## tetragonal IrV
r2SCAN meta-GGA results
formation energy: -0.55 eV per atom

## La3KCs2Te6 (space group No. 12)
r2SCAN meta-GGA results
formation energy: -1.76 eV per atom

## RhRu3Mo2Si2 (space group No. 107)
MS-PBEl results
formation energy: -0.43 eV per atom

## BiAg3S4 (space group No. 121)
r2SCAN meta-GGA results
formation energy: -0.11 eV per atom

## Rb4AuI3 (space group Cmmm)
r2SCAN meta-GGA results
formation energy: -1.44 eV per atom

## Mo2TiNbSi4 (space group No. 6)
LDA+SOC results
remark: doubtful: it includes the strain energy of another functional's geometry
formation energy: -0.52 eV per atom

## Ca2Ag2SeTeF2 (space group P4mm)
HSE06 hybrid DFT results
formation energy: -2.06 eV per atom

## Al2Ga3N4As (space group No. 8)
HSE06 hybrid DFT results
remark: doubtful: it includes the strain energy of another functional's geometry
formation energy: -0.68 eV per atom